DFT results

According to DFT-r2SCAN, LiSrCu intermetallic (#12) has a magnetic moment of 0.00 Bohr magnetons per atom. At the DFT-r2SCAN level, Nb4Hf2Ge6Sb5Te (#99) shows a cell volume per atom of 19.8 Å³ per atom. According to the RPA on parting layers (on PBEsol's orbitals, with r2SCAN+D4's spacing and relaxation), BiCu2SbS4 (Pmn21) has an exfoliation energy per unit area at the RPA level of 57.6 meV/Å^2. At the DFT-r2SCAN level, the (101) face of InCuBa2O3Te (#129) shows a surface formation energy of 0.61 J m-2. According to DFT-r2SCAN, the (111) face of Os2TaSi (osmium tantalum silicide) (#225) (remark: perhaps lowered by a distortion) has a surface formation energy of 1.26 J m-2. According to DFT-r2SCAN, Ni16Ta6Ge3Si4 (#139) has a formation energy from the elements of -0.51 eV/atom. According to DFT-r2SCAN, TaNbC (Pca21) has a ρ of 11.38 g cm⁻³, a decomposition energy ΔE_d (compound minus competing phases) of 43 meV per atom, an atomisation energy per atom of 7.95 eV/atom and a D(E_F) of 0.33 per eV per atom. At the r2SCAN, against HSE06's band edges level, F in an interstitial position in TiGeSiO6 (#150) shows a donor energy level below the bottom of the conduction band of 1.37 eV, an acceptor transition level relative to the valence band maximum of 2.77 eV and a deepest defect level measured from the nearest band edge of 1.37 eV. According to DFT-r2SCAN, CaTh4As6O24 (#119) has a formation energy from the elements of -2.47 eV/atom. At the G₀W₀@r2SCAN (with r2SCAN's spin-orbit coupling added) level, LiGeSiN3 (#9) shows a computed minimum direct band gap (G0W0+SOC) of 6.30 eV and a computed direct QP gap minus fundamental QP gap (G_0W_0, SOC included) of 0.36 eV. At the DFT-r2SCAN level, ScRh2Si2 (scandium rhodium silicide) (#139) shows a computed band gap of 0.00 eV. At the DFT-r2SCAN level, InLaBaSiO6 (#216) shows a magnetic moment of 0.00 Bohr magnetons per atom.